First-principles data

compound; case; method; remark; number of orders of magnitude by which the uptake rate on bare Ge exceeds that on SiO2 at 400 °C; number of orders of magnitude by which the uptake rate on bare Ge exceeds that on SiO2 at 500 °C; number of orders of magnitude by which the uptake rate on bare Ge exceeds that on SiO2 at 600 °C
clean germanium (100) with p(2×2) buckled dimers versus amorphous SiO2 with OH groups at a density of 4.1 nm⁻²; initial uptake of GeCl4 with no inhibitor, precursor gas at 10 Pa; transition-state theory on HSE06-D3(BJ)//r²SCAN+rVV10 (no better than guessing on published processes); "r2SCAN+rVV10 missed its lab check on sticking probabilities; first steps on ideal surfaces, not a film's selectivity; one patch of a glass that a learned potential made; the reference surface relaxed to a lower form; the slab has a lower form; this approach missed its lab check on selectivity; uptake on SiO2 may be too high"; 6.2; 5.5; 4.9